DFT results

rev-vdW-DF2 gives GeBiSbS4 [R3m, #160] a volume per atom of 22.8 Å3/atom.
PBEsol gives PdCoSi4 [R-3m, #166] a density of states within about 0.2 eV of the Fermi energy of 0.177 states/eV per atom.